Calculated properties

When LaHg2 [P6/mmm] is calculated with r2SCAN meta-GGA, the electric field gradient (EFG) V_zz at lanthanum nuclei is 6.51 ×10²¹ V/m², the asymmetry parameter η of the La EFG tensor is 0.00, the size of the La NMR quadrupolar coupling C_Q is 32.4 MHz and the highest ν_NQR(La) is 6.94 MHz. When KEr2Cu3Se5 [Cmcm] is calculated with r2SCAN meta-GGA, the electric field gradient (EFG) V_zz at potassium nuclei is 0.99 ×10²¹ V/m², the asymmetry parameter η of the K EFG tensor is 0.72, the size of the K NMR quadrupolar coupling C_Q is 1.45 MHz and the highest ν_NQR(K) is 0.784 MHz. We ran r²SCAN+U on CaMn₂F₆ [P4₂/mnm] and found that its electric field gradient (EFG) V_zz at calcium nuclei is 2.57 ×10²¹ V/m², its asymmetry parameter η of the Ca EFG tensor is 0.14, its size of the Ca NMR quadrupolar coupling C_Q is 2.53 MHz, its highest ν_NQR(Ca) is 0.542 MHz, its electric field gradient (EFG) V_zz at manganese nuclei is 2.51 ×10²¹ V/m² and its asymmetry parameter η of the Mn EFG tensor is 0.21. When NaH2AsO4·H2O [P212121] is calculated with r2SCAN meta-GGA, the electric field gradient (EFG) V_zz at sodium nuclei is 1.00 ×10²¹ V/m², the asymmetry parameter η of the Na EFG tensor is 0.32, the size of the Na NMR quadrupolar coupling C_Q is 2.51 MHz, the highest ν_NQR(Na) is 1.27 MHz, the electric field gradient (EFG) V_zz at arsenic nuclei is -10.1 ×10²¹ V/m² and the asymmetry parameter η of the As EFG tensor is 0.76. We ran r²SCAN+rVV10 on SrCuAlTe₃ [P2₁/m] and found that its electric field gradient (EFG) V_zz at strontium nuclei is 1.96 ×10²¹ V/m², its asymmetry parameter η of the Sr EFG tensor is 0.37, its size of the Sr NMR quadrupolar coupling C_Q is 14.4 MHz, its highest ν_NQR(Sr) is 2.38 MHz, its electric field gradient (EFG) V_zz at copper nuclei is -1.66 ×10²¹ V/m² and its asymmetry parameter η of the Cu EFG tensor is 0.59. When Li₄MnCr₃(PO₄)₄ [Pm] is calculated with r²SCAN+U, the electric field gradient (EFG) V_zz at manganese nuclei is 4.44 ×10²¹ V/m², the asymmetry parameter η of the Mn EFG tensor is 0.05, the size of the Mn NMR quadrupolar coupling C_Q is 35.5 MHz and the highest ν_NQR(Mn) is 10.6 MHz. We ran r2SCAN meta-GGA on RbAs₂F₇ [P1] and found that its electric field gradient (EFG) V_zz at rubidium nuclei is -2.53 ×10²¹ V/m², its asymmetry parameter η of the Rb EFG tensor is 0.69, its size of the Rb NMR quadrupolar coupling C_Q is 8.17 MHz and its highest ν_NQR(Rb) is 4.40 MHz. We ran r2SCAN meta-GGA on WPt3Zn2 [P4/mmm] and found that its electric field gradient (EFG) V_zz at tungsten nuclei is 3.23 ×10²¹ V/m², its asymmetry parameter η of the W EFG tensor is 0.00, its electric field gradient (EFG) V_zz at zinc nuclei is -2.29 ×10²¹ V/m², its asymmetry parameter η of the Zn EFG tensor is 0.00, its size of the Zn NMR quadrupolar coupling C_Q is 6.75 MHz and its highest ν_NQR(Zn) is 2.03 MHz. When SrMnF₅ [C2/c] is calculated with r²SCAN+U, the electric field gradient (EFG) V_zz at strontium nuclei is -0.43 ×10²¹ V/m², the asymmetry parameter η of the Sr EFG tensor is 0.24, the size of the Sr NMR quadrupolar coupling C_Q is 3.16 MHz, the highest ν_NQR(Sr) is 0.524 MHz, the electric field gradient (EFG) V_zz at manganese nuclei is -6.00 ×10²¹ V/m² and the asymmetry parameter η of the Mn EFG tensor is 0.58. We ran r2SCAN meta-GGA on CaLa₂Cu [Cmcm] and found that its electric field gradient (EFG) V_zz at calcium nuclei is -1.78 ×10²¹ V/m², its asymmetry parameter η of the Ca EFG tensor is 0.87, its size of the Ca NMR quadrupolar coupling C_Q is 1.76 MHz, its highest ν_NQR(Ca) is 0.346 MHz, its electric field gradient (EFG) V_zz at lanthanum nuclei is 4.97 ×10²¹ V/m² and its asymmetry parameter η of the La EFG tensor is 0.66. We ran r2SCAN meta-GGA on Sc₃Mg₃PdGe₂ [P6̄2m] and found that its electric field gradient (EFG) V_zz at germanium nuclei is -2.57 ×10²¹ V/m², its asymmetry parameter η of the Ge EFG tensor is 0.00, its size of the Ge NMR quadrupolar coupling C_Q is 12.2 MHz and its highest ν_NQR(Ge) is 2.03 MHz. We ran r²SCAN+rVV10 on C₇H₅KO₅S [P1̄] and found that its electric field gradient (EFG) V_zz at potassium nuclei is 2.04 ×10²¹ V/m², its asymmetry parameter η of the K EFG tensor is 0.04, its size of the K NMR quadrupolar coupling C_Q is 2.97 MHz, its highest ν_NQR(K) is 1.48 MHz, its electric field gradient (EFG) V_zz at sulfur nuclei is 1.79 ×10²¹ V/m² and its asymmetry parameter η of the S EFG tensor is 0.15.